Computed values

crystal  space group  case  theory  density of states within about 0.4 eV of the Fermi level [states/eV per atom]
C3 Sn2 Zr5  P-1, no. 2  neutral zirconium-site vacancy (site 3 of 3), 30-atom simulation cell  HSE06  0.270